Calculated properties

compound; symmetry; method; remark; enthalpy of mixing ΔH_mix from the C2/m end members Co3Ge4 and Co3Si4 [meV atom⁻¹]
Co3Si2Ge2; Cm; DFT (PBEsol); doubtful: the cell and its end members may not have kept one structure; 12.59
Co3SiGe3; Cm; SG4; doubtful: the cell and its end members may not have kept one structure; 5.373